Calculated properties

Task: estimate the LAK on r2SCAN geometries result for an H atom (of a hydroxyl; nearest O at 0.990 and 1.76 Å; its O has In at 2.17 Å (which has 6 O), In at 2.18 Å (6 O), In at 2.37 Å (4 O)) at interstitial H (charge -1; as a hydroxyl; nearest metals Zn at 2.2 Å, In at 2.6 Å, Ga at 2.6 Å, In at 2.7 Å and In at 2.8 Å) in amorphous InGaZnO$_4$ cooled from the melt at 3 K/ps (remark: such values missed their lab check, which had only other elements; a learned potential made the glass; metals trap two of the electrons, and in HSE06 such forms are almost never as stable as charge +1; includes a lasting rearrangement of the glass).
Answer: C_Q (e²qQ/h) of ²H 0.214 MHz and quadrupole asymmetry parameter η 0.11